Calculated properties

* ZrCoNiSi2 in I-4m2, under uniaxial strain of +2% in the [001] direction: LAK density of states within about 0.2 eV of the Fermi level 0.366 states/eV per atom, spin polarisation near the Fermi level 8.51 %, largest spin moment on one atom 1.177 μB
* Nb4Co3Ir in I4/mmm, under uniaxial strain of -3% in the [110] direction: r2SCAN meta-GGA density of states within about 0.2 eV of the Fermi level 0.934 states/eV per atom, energy relative to the unstrained cell 3.264 meV/atom, uniaxial stress, positive in tension -2.256 GPa
* Ni2GaAl in P4/mmm: HSE06 hybrid DFT density of states within about 0.2 eV of the Fermi level 0.295 states/eV per atom, mean Fermi velocity 9.689 10⁵ m/s
* Fe7Ga in I4/mmm, -1.5% biaxial strain in the (110) plane: OFR2 density of states within about 0.2 eV of the Fermi level 0.525 states/eV per atom, spin polarisation near the Fermi level -14.51 %, largest spin moment on one atom 2.459 μB
* Cu2Al3 in P-3m1: DFT (PBEsol) density of states within about 0.2 eV of the Fermi level 0.248 states/eV per atom, Drude plasma energy (mean over directions) 6.115 eV, Drude plasma energy (in the basal plane) 6.303 eV, Drude plasma energy (along c) 5.720 eV, resistivity times mean free path, ρλ (mean over directions) 13.37 10⁻¹⁶ Ω m², resistivity times mean free path, ρλ (in the basal plane) 12.91 10⁻¹⁶ Ω m²
* Fe7Co in R-3m: r2SCAN meta-GGA density of states within about 0.2 eV of the Fermi level 0.589 states/eV per atom, spin polarisation near the Fermi level -57.47 %, largest spin moment on one atom 2.873 μB
* NbCo3Si4 in R3: DFT-LDA density of states within about 0.2 eV of the Fermi level 0.811 states/eV per atom
* PtAg5 in P-62m: HSE12s density of states within about 0.2 eV of the Fermi level 0.268 states/eV per atom
* BaAl in I4/mmm: HSE06 hybrid DFT density of states within about 0.2 eV of the Fermi level 0.761 states/eV per atom
* Nb3In in Pm-3n, at 6 GPa: HSEsol+SOC density of states within about 0.2 eV of the Fermi level 1.171 states/eV per atom
* Hf4CoP in I422: HSE06 hybrid DFT density of states within about 0.2 eV of the Fermi level 0.463 states/eV per atom
* Ti7Au in P4/mmm: mBEEF density of states within about 0.2 eV of the Fermi level 1.439 states/eV per atom